Simulation summary

| Crystal | Space group | Theory | Mean imaginary part of the interband dielectric function from 800 to 2500 nm |
|---|---|---|---|
| Al$_3$AgLa | I$\bar{4}$m2 | r2SCAN | 26 |
| Al$_3$SrGe$_3$ | R$\bar{3}$ | r2SCAN | 11 |
| Sn$_2$Cu$_2$Mg$_2$Sr | R$\bar{3}$m | r2SCAN | 5.6 |
| Sc$_6$Si$_2$AsSe$_3$ | C2/m | r2SCAN | 8.8 |
| Pt$_3$Ba$_4$Ge | Pmm2 | r2SCAN | 15 |
| Ba$_6$Se$_3$SCl$_2$ | C2/m | r2SCAN+rVV10 | 0.27 |
| Au6Zn7 | R-3m | r2SCAN | 50 |
| CoTiGe | P$\bar{6}$2m | r2SCAN | 20 |
| AlAuSc$_2$ | P4/mmm | r2SCAN | 29 |
| Al$_6$CuPdBa$_2$ | R$\bar{3}$m | r2SCAN | 31 |
| SnAu$_2$Ag$_3$ | Fddd | r2SCAN | 47 |
| Ga$_2$PtTi | P4/mmm | r2SCAN | 32 |
| RuSc | Imma | r2SCAN | 36 |
| RaHfAs2 | R-3m | r2SCAN+rVV10 | 11 |
| Y$_6$GeTe$_5$ | C2/m | r2SCAN+rVV10 | 13 |
| AgCu$_3$ | C2/m | r2SCAN | 5.3 |
| Pd$_7$Mg$_3$P$_2$ | Cmmm | r2SCAN | 46 |
| PtIr$_2$Rh$_2$ | P$\bar{3}$m1 | r2SCAN | 85 |
| NaCl-type neodymium monosulfide | - | r2SCAN | 1.3 |
| AlSr$_2$Si$_3$ | Imm2 | r2SCAN | 21 |
| MgAu6Ga | P4/mmm | r2SCAN | 28 |
| Rh$_3$Ti$_2$Mg | P4/mmm | r2SCAN | 37 |
| Bi$_2$AgSe$_4$ | C2/m | r2SCAN+rVV10 | 9.0 |
| ZnRh$_2$Ni$_2$ | C2/m | r2SCAN | 64 |
| NiNbGe | I4/mmm | r2SCAN | 35 |
| Al$_9$Ni$_3$La | R32 | r2SCAN | 20 |
| Fe4CoRhSi2 | P-4m2 | r2SCAN | 21 |
| Co$_2$CaSi | R$\bar{3}$m | r2SCAN | 13 |
| Ir$_2$TiHfCa | I$\bar{4}$m2 | r2SCAN | 22 |
| SnV$_2$Nb | P4/mmm | r2SCAN | 31 |
| Sn$_2$MgY$_2$ | Immm | r2SCAN | 16 |
| In$_2$CuHf | P4/mmm | r2SCAN | 18 |